formula & symmetry & functional & result \\
\hline
ordered In$_{0.375}$Al$_{0.625}$As & P$\bar{4}$ & HSE06 & ΔE$_{f}$ -0.5 eV atom⁻¹ \\
Zn$_{2}$MgSe$_{3}$ & Cmc2$_{1}$ & AMSET (on r2SCAN's bands) & electron mobility μ$_{n}$ in the solar cell 281.0 cm2/V·s; hole mobility μ$_{p}$ in the solar cell 18.4 cm2/V·s \\
Rh$_{3}$MnSb$_{4}$ & P$\bar{3}$1m & r2SCAN+rVV10 & calculated bandgap energy 0.0 eV \\
SiOF2 & Ama2 & r²SCAN & net magnetization 0.0 μB/atom \\